Calculated properties

| compound | space group | functional | result |
|---|---|---|---|
| Y3ScO | Pm-3m | DFT (r2SCAN) | electrons per atom (filled shells, Y 4d) 2.0; band centre from the Fermi level (filled shells, Y 4d) -1.34 eV; electrons per atom (filled shells, Sc 3d) 1.7; band centre from the Fermi level (filled shells, Sc 3d) -0.66 eV; electrons per atom (filled shells, O 2p) 4.9; band centre from the Fermi level (filled shells, O 2p) -5.66 eV |
| Ca2Pd3PtAl4 | P-4m2 | DFT (r2SCAN) | electrons per atom (filled shells, Pd 4d) 9.4; band centre from the Fermi level (filled shells, Pd 4d) -3.82 eV; electrons per atom (filled shells, Pt 5d) 9.2; band centre from the Fermi level (filled shells, Pt 5d) -3.91 eV; electrons per atom (filled shells, Al 3p) 2.3; band centre from the Fermi level (filled shells, Al 3p) -3.06 eV |
| rhombohedral C20H24 | R-3, No. 148 | r2SCAN+rVV10 | electrons per atom (filled shells, C 2p) 3.2; band centre from the valence band top (filled shells, C 2p) -4.13 eV; electrons per atom (filled shells, H 1s) 0.7; band centre from the valence band top (filled shells, H 1s) -4.72 eV |
| monoclinic CoMnO6Sc2 | P21/c, No. 14 | r2SCAN+U | electrons per atom (filled shells, Co 3d) 7.1; band centre from the valence band top (filled shells, Co 3d) -2.75 eV; electrons per atom (filled shells, Mn 3d) 4.8; band centre from the valence band top (filled shells, Mn 3d) -4.42 eV; electrons per atom (filled shells, Sc 3d) 1.2; band centre from the valence band top (filled shells, Sc 3d) -3.57 eV |